We ran PET-MAD-S 1.6 (machine-learned potential) on ordered K0.2Na0.8Br (R-3m) and found that its Voigt–Reuss–Hill shear modulus is 12.39 GPa, its Young's modulus (Voigt–Reuss–Hill average) is 31.07 GPa, its C11 is 36.48 GPa, its C12 is 11.61 GPa, its C13 is 14.83 GPa and its C33 is 34.00 GPa.
When CoAuSn (I4/mmm) is calculated with MACE-MPA-0 (machine-learned potential), the Voigt–Reuss–Hill shear modulus is 21.03 GPa, the Young's modulus (Voigt–Reuss–Hill average) is 58.62 GPa, the C11 is 129.7 GPa, the C12 is 52.24 GPa, the C13 is 82.91 GPa and the C33 is 147.1 GPa.
We ran PET-MAD-S 1.6 (machine-learned potential) on ordered BaZn2CdAl0.5Ga0.5 (Amm2) and found that its Voigt–Reuss–Hill shear modulus is 17.56 GPa, its Young's modulus (Voigt–Reuss–Hill average) is 46.33 GPa, its Poisson's ratio (Voigt–Reuss–Hill average) is 0.319, its longitudinal wave velocity of the polycrystalline aggregate is 3.313 km s⁻¹, its aggregate shear-wave velocity VS is 1.707 km s⁻¹ and its θD^el is 198.3 K.
When In4GaAlN6 (P3m1) is calculated with PBEsol, the Voigt–Reuss–Hill shear modulus is 64.04 GPa, the Young's modulus (Voigt–Reuss–Hill average) is 168.2 GPa, the C11 is 235.1 GPa, the C12 is 106.4 GPa and the C13 is 95.30 GPa.